Calculated properties

We ran rev-vdW-DF2+U on Ca1 O6 Sb2 Ti1 (R3) and found that its calculated band gap is 2.91 eV.